argon–iron neutral-atom pair in isolation, lowest state identified, atoms colliding head-on, vs. initial relative kinetic energy
functional: scalar-relativistic ωB97M-V
remark: not checked against measurements
minimum internuclear distance at a collision energy of 1 eV: 2.208 Å
minimum internuclear distance at a collision energy of 3 eV: 1.824 Å
minimum internuclear distance at a collision energy of 10 eV: 1.492 Å
minimum internuclear distance at a collision energy of 30 eV: 1.209 Å
minimum internuclear distance at a collision energy of 100 eV: 0.909 Å
minimum internuclear distance at a collision energy of 300 eV: 0.694 Å

Hf(NEt2)4 adsorbed on hydroxylated monoclinic ZrO2(-111), with 4.5 bridging OH per nm², molecularly adsorbed at 0.56 per nm²
functional: r²SCAN+rVV10
remark: at best metastable, as a reacted form is lower in r2SCAN+rVV10
Bader net charge on the adsorbed molecule or its fragments: 0.04 e
VL shift upon adsorption: -0.13 eV

gaseous Sn(iPr), name: isopropyltin
functional: ωB97M-V//ωB97X-D3(BJ)
energy change of the cation on relaxation from the neutral geometry: -0.07 eV
E(anion, optimized) − E(anion, neutral geometry): -0.09 eV

Si monovacancy in the vicinity of the Si0.75Ge0.25(110)/SiO2 interface with Si0.75Ge0.25 biaxially strained to the Si lattice parameter, Si0.75Ge0.25 side of interface 2, d = 4.5 Å, NN = 1 Ge + 3 Si
functional: HISS
remark: one site in one model; a nearby site is lower; a lower state of another sort isn't counted; the same calculation in HSE06 missed its lab check
Et − Ev (-1/-2), Si0.75Ge0.25: 1.16 eV

CH3C(CH)CHC(CH2)CH3* dissociation to CH3C(CH)CHC(CH)CH3* + H* at the (10-15) surface of ruthenium
functional: harmonic transition-state theory on optB88-vdW//rev-vdW-DF2
remark: the same calculation in rev-vdW-DF2 missed its lab check on barriers
log₁₀ of the forward rate constant kf (s⁻¹) at 200 °C: 9.7
log₁₀ of the forward rate constant kf (s⁻¹) at 300 °C: 10.2
log₁₀ of the forward rate constant kf (s⁻¹) at 400 °C: 10.6
common logarithm of the rate constant of the back reaction in s⁻¹ per site, at 300 °C and unit coverages: 6.5

gallium dangling bond back-bonded to three nitrogen atoms near the interface of SiO2 on polar GaN faces, 0.7 Å into the GaN from interface 1, the Ga face, (0001), of GaN against SiO2, total charge +1, reaction: Ga-H + H on an anion → bare Ga + H2
functional: HSE06 + transition-state theory with a kT/h prefactor
remark: one path at one site in one model; not checked against measurements
base-10 logarithm of the zero-point-corrected forward rate in s⁻¹ at 125 °C: 8.8
base-10 logarithm of the zero-point-corrected forward rate in s⁻¹ at 400 °C: 10.7

dissociative attachment process e + AlH3(CO) → H + AlH2(CO)⁻ in the gas phase
functional: B2GP-PLYP-D3(BJ)//ωB97X-D3(BJ)
remark: not checked against measurements
thermochemical onset at 0 K: 2.20 eV

initial complex formed between RuCl2(CO)2 and NH3 in the gas phase before the oxidative-addition step that yields RuH(NH2)Cl2(CO)2, singlet state
functional: PBE0-D3(BJ)//ωB97X-D3(BJ)
remark: not checked against measurements
enthalpy change from the free reactants at 298 K: -150.8 kJ/mol

the reaction MoOCl4* → MoCl4* + O* on Mo(110) precovered with 8.0 Cl per nm², 1.12 nm² cell
functional: RPBE//rev-vdW-DF2
remark: the layer rearranges into a higher form than its reference, and a lower one may exist; it binds differently on the clean surface
ΔETS relative to the clean surface (gas-phase reference for both): 4.64 eV

clean W(110) surface, C atom (in C8H13Pt; bonded to H and 2 C) of reacted Pt(MeCp)Me3 (split into C8H13Pt (on W) and CH3 (on W)), coverage = 0.88/nm2
functional: RPBE ΔSCF on r²SCAN+rVV10 geometries
remark: its lab check passed, but had no case like this; other products may be lower
C 1s binding energy (referenced to the Fermi level, calibrated to one measured line): 283.60 eV

F_O in amorphous In-Ga oxide (In:Ga = 1:5), site: O, original bonds: O–Ga 1.84 Å, O–Ga 1.87 Å, O–In 2.09 Å
functional: DD-PBE0
remark: a learned potential made the glass; not checked against measurements; one site in one model; includes a lasting rearrangement of the glass
reaction energy for filling the oxygen vacancy with ½F2 (charge state 0 → +1, Fermi level at the CBM, negative if favorable): -3.70 eV
reaction energy for filling the oxygen vacancy with ½F2 (charge state +2 → +1, Fermi level at the CBM, negative if favorable): -6.18 eV

amorphous In-Ga-Zn oxide (In:Ga:Zn = 1:3:6), O atom (bonded to 1 Ga and 3 Zn; 3.01 Å from the defect) at interstitial H (charge -1; as H on metal; nearest metals Zn at 1.6 Å, Zn at 1.7 Å, Ga at 2.3 Å, Zn at 2.8 Å and In at 3.1 Å)
functional: HSE06 on r²SCAN geometries
remark: such values missed their lab check; a learned potential made the glass; usually not the lowest form at this charge
electric quadrupole coupling constant C_Q of the O-17 nucleus: 2.51 MHz

[In(HCO3)(OH)(H2O)4]⁺(aq), octahedral, singlet, ligand bound by 1 O, protonated at O; ligand, in any protonation state: carbonate
functional: B3LYP-D4/C-PCM with no outer waters
O–H bond length of the H with the most positive partial charge: 0.973 Å
zero point energy EZP: 366.3 kJ/mol
coordination number of the In center: 6

In atom occupying the B lattice site of a freestanding h-BN single layer
functional: rev-vdW-DF2
remark: the electrons may not be bound; such values missed their lab check
double acceptor level (−1/−2) above Ev: 5.15 eV
absolute (-1/-2) transition level (vacuum level = 0): -0.82 eV

Tm-doped m-HfO2 (P21/c), 12.5 cat% Tm, with 3.12% compensating O vacancies, σ = 0, single SQS configuration, Hf28Tm4O62
functional: r²SCAN+rVV10
mean static dielectric constant at fixed strain: 16.9
smallest principal static relative permittivity, strain-clamped: 14.7
middle eigenvalue of the static dielectric tensor at fixed strain: 17.3
greatest principal value of the static relative permittivity tensor at zero strain change: 18.8

bare C54-TiSi2(001), reaction Ru(tmm)(CO)3 → Ru(tmm)(CO)2* + CO* (Ru(tmm)(CO)3 = tricarbonyl(trimethylenemethane)ruthenium) at a full inhibitor layer of aniline (bound by aniline → C6H6N* + H*; 4.5 per nm²), less one molecule per cell,, 1.57 nm² cell
functional: optB88-vdW//r²SCAN+rVV10
remark: not checked against measurements; a spectator ligand has slipped on or left its metal; from a constrained structure, not a true saddle; other bonds change too; the inhibitors move aside, over an unknown barrier; the slab has a lower form; the top may be a constrained point on the way into the layer
transition-state energy relative to the separated reactants: 0.76 eV
surface reaction barrier starting from the adsorbed state: 1.59 eV
ΔETS, inhibited minus uninhibited surface, each at its best site: 2.94 eV